Benchmark for ErCo12B6 (R-3m)

Lattice constant a. Measurements give 9.438 Å (SrNi12B6 type, 298 K). Calculations give 9.37 Å with DFT (PBE).

Lattice constant c. Experiment gives 7.431 Å (SrNi12B6 type, 298 K). Calculations give 7.385 Å with DFT (PBE).